compound; symmetry; system; method; remark; result
the second intermediate in the aqueous cleavage of the Si-N bond of Si(NH2)(OH)2-NH2 (a cluster model of silicon nitride) by HF with HCl; -; "3 further explicit waters, etchant at 1 mol/L, its parts already together, associative path; at this point: adduct"; B3LYP-D4/C-PCM; -; "Si-N bond distance (bond to the leaving group) 1.958 Å; interatomic distance between Si and F in the new bond 1.686 Å; angle between the newly bound group and the leaving group at the reaction center 176 deg"
mono-H-terminated Ge(111), one H per top-layer Ge; -; etch step (*Ge)GeI3 + I(g) → *Ge• + GeI4(g) (I• breaking the last Ge-Ge back bond), 1.25 nm² slab cell; HSE06-D3(BJ)//r²SCAN+rVV10; "not checked against measurements; its electronic state is in doubt; other bonds change too"; E_des(product) 0.77 eV
monoclinic ZrO2; P21/c; Si on Zr's site next to Si on Zr's site, charge +1, C1 symmetry, atom: the defect's Si with the shorter distance to its nearest O, with 4 O as neighbours; r²SCAN; -; "Einstein frequency along the stiffest axis (all other atoms fixed) 677 1/cm; single-atom vibrational frequency along the axis of intermediate stiffness with all other atoms frozen 629 1/cm; ν̃_E (softest axis, all other atoms fixed) 537 1/cm"
a single Fe adatom on Rh(111); -; -; transition-state theory on RPBE with PBEsol's prefactor; the same calculation in r2SCAN+rVV10 missed its lab check on barriers; "k_hop per path along the easiest direction (T = 25 °C) 3e+09 s⁻¹; k_hop per path along the easiest direction (T = 100 °C) 1.2e+10 s⁻¹; k_hop per path along the easiest direction (T = 250 °C) 5.7e+10 s⁻¹; k_hop per path along the easiest direction (T = 400 °C) 1.4e+11 s⁻¹"
monoclinic HfO2; P21/c; Si on Hf's site next to Si on Hf's site, net spin 0 μB at charge -2 and 1 μB at charge -3, in a metastable form at charge -2; r²SCAN; "a lower electronic state was found; one charge is never the lowest (negative U); the pair isn't bound at some charges; one charge would lose its carrier to a band; the host also self-traps holes; such energies were too low in their lab check"; vertical luminescence energy for valence-band hole capture, initial defect charge -3 2.81 eV
gas-phase dissociative electron attachment e⁻ + Zr(OMe)4 → Zr(OMe)3 + OCH3⁻; -; -; CCSD(T)//ωB97X-D3(BJ); not checked against measurements; thermochemical threshold E_th(0 K) 3.39 eV
amorphous Si3N4 with NH2 and NH surface densities of 4.3 and 4.3 nm⁻²; -; etch step (*N)3SiF + HF(g) + HF(g) → (*N)2SiF2 + *NH + HF(g) (HF breaking the Si-N back bond, with a second HF as the proton's relay), attack on the 1.74 Å bond of the Si with pre-reaction bonds to F (1.61 Å) and N (1.74, 1.74, 1.75 Å), in a cell of 1.16 nm²; rev-vdW-DF2//r²SCAN+rVV10; "r2SCAN+rVV10 missed its lab check on barriers; a barrierless path may exist; a higher saddle may lie on the way; a lower path may exist; its edge-sharing tetrahedra may be unusually reactive; one patch of a glass that a learned potential made; one site of one small amorphous model; the surface is metastable, as it has a lower form"; "TS energy relative to isolated reactants 0.44 eV; ΔE‡_rev (adsorbed products → TS) 1.86 eV"
an O vacancy with added F near the interface of amorphous ZrO2 on amorphous Al2O3; -; 1.8 Å into the amorphous ZrO2 from interface 1; r²SCAN; "one site in one model; not checked against measurements"; "binding energy of F relative to a free F atom (positive if bound), charge state +1 before and after binding 6.57 eV; E_bind of F (isolated-atom reference, positive = stable against loss of the atom), E_F at the amorphous ZrO2 CBM 6.36 eV"
reaction Cu(hfac)(cod)* → Cu(hfac)* + cod* on Al-terminated θ-CuAl2(001) precovered with 3.8 C2H5 per nm²; -; 1.83 nm² cell, cod: 1,5-cyclooctadiene, hfac: hexafluoroacetylacetonate; RPBE//rev-vdW-DF2; "the surface itself rearranges; the layer rearranges into a higher form than its reference, and a lower one may exist; it binds differently on the clean surface; further bonds break past the saddle"; ΔE_TS relative to the clean surface (gas-phase reference for both) 1.90 eV
bare a-InGaZnO4; -; "etch step *In + *OH + HBr(g) → *In-Br + H2O(g) (HBr turning OH into H2O, with its Br going to In; once the site has reacted with 1 HBr), 1.16 nm² slab cell"; r²SCAN+rVV10; "one patch of a glass that a learned potential made; the path doesn't form the gaseous product; the reference surface relaxed to a lower form"; "ΔE_ZPE for the barrier measured from the adsorbed state -0.04 eV; change in zero-point energy from the separated reactants to the transition state -0.01 eV"
GaF3(01-12) with a single extra GaF3 formula unit; -; reaction Ga(NH3)2* + 3 F* → GaF3(NH3)2(g) at the added Ga atom (originally bonded to 6 F), 2.01 nm² slab cell; r²SCAN+rVV10; "not checked against measurements; a state may be metastable"; desorption energy (E_des) of the etch product 3.81 eV
a-InGaZnO (In:Ga:Zn = 2:1:2); -; "H atom (of a hydroxyl; nearest O at 0.989 and 1.64 Å; its O has Zn at 2.04 Å (which has 5 O), Zn at 2.08 Å (4 O), In at 2.26 Å (5 O)) at interstitial H (charge -1; as a hydroxyl; nearest metals Zn at 2.4 Å, Zn at 2.5 Å, In at 2.7 Å, In at 2.9 Å and In at 3.0 Å)"; r²SCAN; "such values missed their lab check, which had only other elements; a learned potential made the glass; it may ionize in a larger cell; metals trap two of the electrons, and in HSE06 such forms are almost never as stable as charge +1; includes a lasting rearrangement of the glass"; "²H quadrupole coupling C_Q (eQV_zz/h) 0.218 MHz; asymmetry parameter η of the electric field gradient tensor 0.04"